First-principles data

## Sb-for-Si substitution at the (211) twin boundary in C11b MoSi₂, Si-site substitution, d = 1.2 Å from the GB plane, GB area per solute 0.85 nm²
r2SCAN results
remark: not checked against measurements
segregation energy relative to a substitutional site in bulk MoSi₂ (negative = favorable segregation): -0.30 eV

## B substituting for Si at the metastable form of the coincidence interface of tetragonal MoSi2(110) with O-terminated α-quartz SiO2(0001), on the most open Si position, 1 solute per 1.59 nm², 9:7 surface-cell ratio, 19° in-plane rotation, SiO₂ under 4.4% and 4% strain
r2SCAN results
remark: not checked against measurements; an idealized interface, with no sites tried inside the SiO2; the partner has distorted; the clean interface may be only metastable; the host has moments that may be an artifact
segregation energy relative to a substitutional site in bulk MoSi₂ (negative = favorable segregation): -0.31 eV